With RPBE ΔSCF on r2SCAN+rVV10 geometries, we obtain for a Cl atom (in Cl2Si; bonded to Si; one of 2 alike) of reacted SiHCl3 (split into Cl2Si (on Co and Si), H (on Si) and Cl (on Co and Si)) on CoSi2(111) (bare, Si-Co-Si termination) (adsorbate coverage of 0.91 per nm²) (remark: not checked against measurements; other products may be lower) a Cl 2p3/2 binding energy plus the adsorbate-free surface's work function minus the 2p3/2 binding energy of Cl bonded to Si in gaseous SiHCl3 of -2.30 eV.
Calculations on the reaction Et2S → C4H9S* + H* (by C-H scission; Et2S = diethyl sulfide) on clean molybdenum (110) surface (A = 1.12 nm² per cell) with r2SCAN+rVV10 (remark: this method missed its lab check on barriers) yield a surface reaction barrier starting from the adsorbed state of 0.62 eV and a saddle-point energy relative to the isolated reactants of -1.73 eV.
Calculations on the reaction Hf(NMe2)4 → Hf(NMe2)3* + NMe2* (Hf(NMe2)4 = tetrakis(dimethylamido)hafnium) at a full inhibitor layer of HCOOH (bound by HCOOH → CHO2* + ½ H2; 7.6 per nm²) on bare Ru(0001) (1.57 nm² cell) with r2SCAN+rVV10 (remark: not checked against measurements; from a constrained structure, not a true saddle; the inhibitors move aside, over an unknown barrier) yield a saddle-point energy relative to the isolated reactants of 3.98 eV, a surface reaction barrier starting from the adsorbed state of 4.97 eV and a ΔE_TS, inhibited minus uninhibited surface, each at its best site of 7.18 eV.
Calculations on the reactant complex of the gas-phase protolysis Ru(EtCp)(dmpd) + HCl → Ru(dmpd)Cl + EtCpH (singlet; EtCpH: 1-ethylcyclopentadiene, dmpd: 2,4-dimethylpentadienyl) with ωB97M-V//ωB97X-D3(BJ) (remark: not checked against measurements) yield an enthalpy at 298 K with respect to the infinitely separated reactants of -32.0 kJ/mol.